First-principles data

Formula	Symmetry	System	Theory	Remark	Result
nickel monosilicide	Pnma	interstitial O atom (O_i), one host Ni atom pushed out of its lattice position	PBEsol + defect scattering theory	not checked against measurements; less reliable, as a host atom has left its site; another form may be the real one; another form has nearly the same energy	residual resistivity in the dilute limit (averaged over directions) 25.2 μΩ cm per at.%
Mo3Al8	C2/m	N-vacancy pair (N_i–v_Al), Al vacancy on Wyckoff 4i, NN Al at 2.68 Å, β = 101°	LAK + defect scattering theory	not checked against measurements; only the initial slope, as a whole at.% may add far less; may not be converged with the cell's size	residual resistivity in the dilute limit (averaged over directions) 4760 μΩ cm per at.%
titanium disilicide	Cmcm	N-vacancy pair (N_i–v_Si), vacancy on the 4c Si site whose nearest neighbor is Si at 2.51 Å, in a hole beside the vacant site	LAK + defect scattering theory	not checked against measurements	residual resistivity in the dilute limit (averaged over directions) 75.5 μΩ cm per at.%
TiAl2	Cmmm	O-vacancy pair (O_i–v_Ti), axes labelled so that a is shorter than b	r2SCAN + defect scattering theory	not checked against measurements	residual resistivity in the dilute limit (averaged over directions) 57.1 μΩ cm per at.%; residual resistivity in the dilute limit (along a) 41.8 μΩ cm per at.%; residual resistivity in the dilute limit (along b) 57.8 μΩ cm per at.%; residual resistivity in the dilute limit (along c) 71.7 μΩ cm per at.%